crystal; symmetry; case; method; remark; result
PtRhNiAl3; P3m1, #156; -; PBE; -; near-Fermi-level density of states (DOS, window half-width ≈ 0.2 eV) 0.514 states/eV per atom
InAlPSb; Pmm2; -; r2SCAN; -; "near-Fermi-level density of states (DOS, window half-width ≈ 0.2 eV) 0.343 states/eV per atom; Fermi-surface average of vF 10.01 10⁵ m/s"
CoAgCu; Imm2, #44; at 3 GPa; LDA; doubtful: the average over energy may be far from the value at the Fermi level itself, and can even change the other way; near-Fermi-level density of states (DOS, window half-width ≈ 0.2 eV) 1.370 states/eV per atom
GeSe; F-43m, #216; -; LDA; -; "near-Fermi-level density of states (DOS, window half-width ≈ 0.2 eV) 0.221 states/eV per atom; Fermi-surface average of vF 3.828 10⁵ m/s; energy per atom referenced to the Pnma structure 362.9 meV per atom"
CSi3; P3m1, #156; -; PBE; -; "near-Fermi-level density of states (DOS, window half-width ≈ 0.2 eV) 0.211 states/eV per atom; Fermi-surface average of vF 5.121 10⁵ m/s"
TaNbAsP; Imm2, #44; at 7.5 GPa; PBEsol; -; near-Fermi-level density of states (DOS, window half-width ≈ 0.2 eV) 0.152 states/eV per atom
ScMg; Pm-3m, #221; on the lattice of CeMg; SCAN; -; "near-Fermi-level density of states (DOS, window half-width ≈ 0.2 eV) 1.217 states/eV per atom; Fermi-surface average of vF 3.607 10⁵ m/s"
CuLi2F3; I4/mmm, #139; -; PBE; -; near-Fermi-level density of states (DOS, window half-width ≈ 0.2 eV) 0.131 states/eV per atom
IrPtGeSi; Pm; -; PW91; -; near-Fermi-level density of states (DOS, window half-width ≈ 0.2 eV) 0.150 states/eV per atom
Mn3Pd; P-6m2, #187; -; revPBE; doubtful; "near-Fermi-level density of states (DOS, window half-width ≈ 0.2 eV) 1.276 states/eV per atom; Fermi-surface average of vF 2.497 10⁵ m/s; DOS spin polarization near EF 6.36 %; highest spin moment of any atom 1.043 Bohr magnetons"
Li7Mg; P-6m2, #187; +2.4% biaxial strain in the (0001) plane, other dimensions held; PBEsol; -; near-Fermi-level density of states (DOS, window half-width ≈ 0.2 eV) 0.499 states/eV per atom
Heusler MnNi2Ge; Fm-3m; at 7.5 GPa; PBEsol; -; "near-Fermi-level density of states (DOS, window half-width ≈ 0.2 eV) 0.671 states/eV per atom; Fermi-surface average of vF 3.950 10⁵ m/s; DOS spin polarization near EF -26.26 %; highest spin moment of any atom 3.122 Bohr magnetons"
PdNiGeSi; Pm; +1.5% biaxial strain in the (001) plane; PBE; -; "near-Fermi-level density of states (DOS, window half-width ≈ 0.2 eV) 0.284 states/eV per atom; ΔE vs. the undeformed cell 3.963 meV per atom; average in-plane stress (σxx + σyy)/2 (tensile > 0) 2.884 GPa"
Mo3CrN4; P-3m1, #164; +1.6% uniaxial strain along [1-100], other dimensions held; r2SCAN; -; "near-Fermi-level density of states (DOS, window half-width ≈ 0.2 eV) 0.577 states/eV per atom; ΔE vs. the undeformed cell 4.529 meV per atom; stress along the uniaxial loading direction (positive for tension) 9.168 GPa"
Ru4SiGe; P-6m2, #187; -; PBE; -; "near-Fermi-level density of states (DOS, window half-width ≈ 0.2 eV) 1.299 states/eV per atom; DOS spin polarization near EF -33.47 %; highest spin moment of any atom 0.636 Bohr magnetons"
TiMo2Si6; C222, #21; -; SCAN; -; near-Fermi-level density of states (DOS, window half-width ≈ 0.2 eV) 0.365 states/eV per atom
MoCoSi; F-43m, #216; -; LDA; -; "near-Fermi-level density of states (DOS, window half-width ≈ 0.2 eV) 1.448 states/eV per atom; Fermi-surface average of vF 1.870 10⁵ m/s; highest spin moment of any atom 0.001 Bohr magnetons"
C15 CaPt2; -; -; PBE; -; near-Fermi-level density of states (DOS, window half-width ≈ 0.2 eV) 0.708 states/eV per atom
PbSi4C2Ge3; R3m; +1.2% biaxial strain in the (0001) plane; GFN1-xTB (tight binding); -; near-Fermi-level density of states (DOS, window half-width ≈ 0.2 eV) 0.213 states/eV per atom
MoReSe4; P-6m2, #187; -; PBE; -; near-Fermi-level density of states (DOS, window half-width ≈ 0.2 eV) 0.678 states/eV per atom
Sb2S2Te; I4/mmm, #139; at 4.5 GPa; PBE; doubtful; near-Fermi-level density of states (DOS, window half-width ≈ 0.2 eV) 0.117 states/eV per atom
Mg2AgLi; Fm-3m; at 8 GPa; PBEsol; -; "near-Fermi-level density of states (DOS, window half-width ≈ 0.2 eV) 0.316 states/eV per atom; Fermi-surface average of vF 10.55 10⁵ m/s"
NaBe2Ge2; P4/nmm, #129; -; r2SCAN; doubtful; near-Fermi-level density of states (DOS, window half-width ≈ 0.2 eV) 0.237 states/eV per atom
Ag5CdSn2; Pmm2, #25; +2% uniaxial strain along [100], other dimensions held; r2SCAN; -; near-Fermi-level density of states (DOS, window half-width ≈ 0.2 eV) 0.239 states/eV per atom
Nb2S5; I4/mmm; at 7.5 GPa; r2SCAN; -; near-Fermi-level density of states (DOS, window half-width ≈ 0.2 eV) 0.345 states/eV per atom
Y2CrN2O2; P-6m2, #187; at 2.5 GPa; PBE; -; "near-Fermi-level density of states (DOS, window half-width ≈ 0.2 eV) 0.148 states/eV per atom; DOS spin polarization near EF 24.31 %; highest spin moment of any atom 1.443 Bohr magnetons"
Ga2Sb2Se3Te3; Cm; -; PBE+D3(BJ); -; near-Fermi-level density of states (DOS, window half-width ≈ 0.2 eV) 0.177 states/eV per atom
Ge2SbGaTe5; P3m1; -4.5% biaxial strain in the (0001) plane; rev-vdW-DF2; doubtful; near-Fermi-level density of states (DOS, window half-width ≈ 0.2 eV) 0.391 states/eV per atom
NbRu; P4/mmm, #123; -; revPBE+SOC; -; "near-Fermi-level density of states (DOS, window half-width ≈ 0.2 eV) 1.220 states/eV per atom; Fermi-surface average of vF 4.424 10⁵ m/s"
Al2NP; R-3m, #166; -; PBE; -; "near-Fermi-level density of states (DOS, window half-width ≈ 0.2 eV) 0.205 states/eV per atom; Fermi-surface average of vF 8.161 10⁵ m/s; VRH shear modulus G 43.85 GPa; polycrystalline Young's modulus (Hill) 119.4 GPa; elastic modulus C11 185.4 GPa; elastic modulus C12 125.9 GPa"
W3Pt; Pm-3m, #221; -; LAK; -; "near-Fermi-level density of states (DOS, window half-width ≈ 0.2 eV) 0.647 states/eV per atom; Fermi-surface average of vF 6.599 10⁵ m/s"
CdGeCO; P3m1, #156; -; r²SCAN+rVV10; -; "near-Fermi-level density of states (DOS, window half-width ≈ 0.2 eV) 0.590 states/eV per atom; Fermi-surface average of vF 3.199 10⁵ m/s"